We ran DD-r2SCAN on iridium replacing hafnium (Ir_Hf) in monoclinic hafnium dioxide (spin-polarized, total moment 0 μB at charge state -1 and 1 μB at charge state -2) (remark: a lower electronic state was found; one charge is never the lowest (negative U); one vibration describes it poorly; the host also self-traps holes; from an extrapolated curve; such barriers missed their lab check, and real ones can be far lower) and found that its classical hole capture barrier at charge -2 from the configuration coordinate diagram is 1.73 eV.

We ran r2SCAN on tantalum replacing silicon (Ta_Si) in β-trisilicon tetranitride (spin-polarized, total moment 0 μB at charge state +1 and 1 μB at charge state 0) (remark: such barriers missed their lab check, and real ones can be far lower) and found that its classical electron-capture energy barrier from the crossing of the configuration-coordinate curves, initial charge +1 is 1.63 eV, its electron capture barrier from Marcus theory (initial charge state +1) is 1.03 eV, its classical hole capture barrier at charge 0 from the configuration coordinate diagram is 1.07 eV and its hole capture barrier from Marcus theory (initial charge state 0) is 1.09 eV.

When arsenic replacing gallium (As_Ga) in wurtzite gallium mononitride (spin-polarized, total moment 1 μB at charge state +1 and 0 μB at charge state 0) is calculated with HSE06 (remark: one charge is never the lowest (negative U); one vibration describes it poorly; from an extrapolated curve; such barriers missed their lab check, and real ones can be far lower), the classical hole capture barrier at charge 0 from the configuration coordinate diagram is 0.47 eV.

When Mg on Si's site in 4H-SiC in P63mc (on the quasi-cubic site of Si, net spin 3 μB at charge +1 and 2 μB at charge 0) is calculated with HISS (remark: such barriers missed their lab check, and real ones can be far lower), the classical hole capture barrier at charge 0 from the configuration coordinate diagram is 0.01 eV and the hole capture barrier from Marcus theory (initial charge state 0) is 0.01 eV.

We ran DD-r2SCAN on gallium replacing silicon (Ga_Si) in α-quartz silicon(IV) oxide in P3₂21 (spin-polarized, total moment 1 μB at charge state 0 and 0 μB at charge state -1) (remark: from an extrapolated curve; such barriers missed their lab check, and real ones can be far lower) and found that its classical hole capture barrier at charge -1 from the configuration coordinate diagram is 0.53 eV.

We ran r2SCAN on Os on Ga's site in InGaZnO4 in P2/m (with its cations ordered, net spin 2 μB at charge +1 and 3 μB at charge 0) (remark: a lower electronic state was found; one charge would lose its carrier to a band; such barriers missed their lab check, and real ones can be far lower) and found that its classical electron-capture energy barrier from the crossing of the configuration-coordinate curves, initial charge +1 is 0.34 eV and its classical hole capture barrier at charge 0 from the configuration coordinate diagram is 0.26 eV.